compound  symmetry  functional  remark  E<sub>form</sub> [eV atom⁻¹]  measured
lanthanum dicarbide  Fm-3m  rSCAN  -  1.83  LaC2 (I4/mmm): formation enthalpy = -17 kcal/mol (298 K)
In2 Te1  Cm  r2SCAN  doubtful: it includes the strain energy of another functional's geometry  -0.20  In2 Te1 (phase not stated): formation enthalpy = -19.1 kcal/mol (298 K)
F6 In1 Mn1 V1  P-31c  MS-B86bl  doubtful: it includes the strain energy of another functional's geometry  -2.39  -
Hf5TaSiC3  P3m1  HSE06  doubtful: it includes the strain energy of another functional's geometry  -0.59  -